Simulation summary

Q: What does HISS give for near-interface O vacancy in GeO2/Ge(110) (within a-GeO2, 5.2 Å beyond interface 1, first shell of 2 Ge) (remark: one site in one model; one charge is only metastable; a charge may be bound only by the small cell; the same calculation in HSE06 missed its lab check)?
A: The thermodynamic charge-state transition energy (0/-2) from the top of the germanium valence band is 1.10 eV.

Task: estimate the HISS result for near-interface O vacancy in HfO2/Ge(001) (0.4 Å into the amorphous HfO2 from interface 1, the upper (001) face of Ge against HfO2, at a site bonded to 2 Ge + 1 Hf) (remark: one site in one model; one charge is only metastable; includes a wider rearrangement of the stack; the same calculation in HSE06 missed its lab check).
Answer: thermodynamic charge-state transition energy (0/-1) from the top of the germanium valence band 1.48 eV

Task: estimate the DFT-HSE06 result for an O vacancy with added N near the interface of Al2O3 on Ge(001) (0.4 Å into the amorphous Al2O3 from interface 1, the upper (001) face of Ge against Al2O3) (remark: one site in one model; one charge is only metastable; this method missed its lab check).
Answer: thermodynamic charge-state transition energy (+1/0) from the top of the germanium valence band -0.04 eV